First-principles data

Formula & Symmetry & System & Theory & Remark & Result & experiment \\
\hline
intermetallic Nb$_2$IrAl$_5$ & C2/m & - & HSE & - & calculated E$_{gap}$ 0.00 eV & - \\
Cu$_3$Ge$_4$O$_{12}$Sr & Im$\bar{3}$ & - & MACE-MPA-0 (machine-learned potential) & - & heat of formation -1.54 eV atom⁻¹ & - \\
lanthanum aluminum selenide LaAlSe$_2$ & Cm & pressure: 1.5 GPa & SCAN+rVV10 & doubtful & calculated E$_{gap}$ 0.54 eV & - \\
S$_2$Se$_2$SnV & P$\bar{6}$m2 & - & r2SCAN+rVV10 & - & magnetic moment 0.21 μB/atom & - \\
Li2HgSiSe3Te & Cm & - & rMS-RPBEl & doubtful: it includes the strain energy of another functional's geometry & heat of formation -0.64 eV atom⁻¹ & - \\
intermetallic Mn$_7$Sn & I4/mmm & - & MACE-MPA-0 (machine-learned potential) & not the ground state; without LO-TO splitting & top zone-centre optical mode 203 cm^-1 & - \\
O$_3$Se & Cmcm & pressure: 4 GPa & HSE06+D3 & - & length of lattice vector a 5.494 Å; lattice parameter b 9.390 Å; cell parameter along the c axis 4.929 Å; crystal density 3.316 g/cm³; average nearest-neighbour interatomic distance 1.585 Å; shortest Se nearest-neighbour distance 1.574 Å & O3Se (tetragonal, P-421c) at ambient pressure: density 3.44 g/cm³ (298 K) \\
zinc nitride ZnN$_6$ & C2 & -2% (001) biaxial strain & HSE & - & longest center-to-vertex distance in the N coordination polyhedron 1.219 Å; out-of-plane strain normal to (001) 1.462 % & - \\
lithium aluminum lead oxide LiAlPb$_2$O$_6$ & R3 & - & GGA-PBEsol & - & cell volume per atom 11.5 A^3/atom & - \\
yttrium cobalt arsenide Y$_2$Co$_5$As$_2$ & P4/mmm & - & PET-OMat-S (machine-learned potential) & - & heat of formation -0.34 eV atom⁻¹ & - \\
BeCu$_4$Ge$_2$Se$_6$Te$_2$Zn & Pm & -0.8% (001) biaxial strain & BEEF-vdW & - & strain energy 1.082 meV atom⁻¹; mean in-plane stress σ$_∥$ (positive = tensile) -0.872 GPa & - \\
manganese platinum silicide MnPtSi$_2$ & P2$_1$ & spin-polarized, FM & r²SCAN & - & calculated E$_{gap}$ 0.00 eV & - \\